We ran GGA-PBEsol on the (001) facet of W2MoSiGe5 (C2, No. 5) (6.7 Å thin film) and found that its average nearest-neighbor distance is 2.555 angstrom, its slab thickness d between the centres of the outermost atoms is 4.813 angstrom and its shortest interatomic distance is 2.441 angstrom.
We ran PBE0@PBE on the (100) facet of ordered Ca0.5Sr0.5O2 (I422, No. 97) (9.7 Å thin film) and found that its EA is 0.68 eV.
When a 2D sheet of ordered Hf0.6Zr0.4S1.8Se0.2 (Cm, No. 8) (2-layer stack) is calculated with r²SCAN+D3(BJ), the EA is 5.21 eV.
When the (001) surface of rock-salt PbSe (Fm-3m) (6.1 Å film) is calculated with GGA-PBEsol, the VBM depth below vacuum is 4.38 eV.